Computed values

Task: estimate the r2SCAN+rVV10 result for a 2D slab of CdI2-type GeI2 (2L).
Answer: cleavage energy Ecl 0.22 J m-2

Task: estimate the r2SCAN meta-GGA result for CoCuAl2 in P4/mmm.
Answer: average DOS within approximately ±0.4 eV of the Fermi level 0.288 states/eV per atom, spin polarization near EF -2.33 % and highest spin magnetic moment among all atomic sites 0.773 μ_B